First-principles data

Calculations on Si: silicon with 3 As added and 4 Si removed, in charge state +1, structure 8278bc with PBEsol yield a ΔE vs. initial structure of -0.48 eV.